First-principles data

| Formula | Space group | Case | Functional | Work function φ [eV] |
|---|---|---|---|---|
| Ti4NbC4 | I4/m | (001) surface | DFT (r2SCAN) | 3.92 |
| tetragonal yttrium bismuth telluride (Y<sub>4</sub>BiTe<sub>7</sub>) | P-4m2 | (1 1 1) surface plane | r2SCAN+rVV10 | 4.26 |
| rhombohedral Ag<sub>6</sub>Au<sub>7</sub> intermetallic | R-3m | (11-20) surface plane | DFT (r2SCAN) | 4.75 |
| NiAs-type ScTe | P63/mmc | (10-11) surface | r2SCAN+rVV10 | 2.66 |
| Ho5BeS4 | I4/m | (001) surface | DFT (r2SCAN) | 2.93 |
| monoclinic SrAg<sub>2</sub>In<sub>3</sub> intermetallic | C2/m | (0 1 0) surface plane | DFT (r2SCAN) | 3.81 |
| orthorhombic bismuth scandium telluride (BiSc<sub>3</sub>Te<sub>2</sub>) | Immm | (1 0 3) surface plane | DFT (r2SCAN) | 3.48 |
| MgMnFe | Amm2 | (010) surface | DFT (r2SCAN) | 3.65 |
| cubic NaSr<sub>3</sub> intermetallic | Pm-3m | (1 1 1) surface plane | DFT (r2SCAN) | 2.73 |
| Ra2Ge | Fm-3m | (331) surface | DFT (r2SCAN) | 2.20 |
| Hf2Pd | I4/mcm | (310) surface | DFT (r2SCAN) | 3.82 |
| D019 InTi<sub>3</sub> (0001) | P6<sub>3</sub>/mmc | - | r2SCAN+rVV10 | 4.45 |